[DFT-LDA] InGa4P4Sb in R3m (remark: doubtful: it includes the strain energy of another functional's geometry): formation energy = -0.3 eV/atom
[N12] BaPbTi2O6 in Pmm2: formation energy = -2.7 eV/atom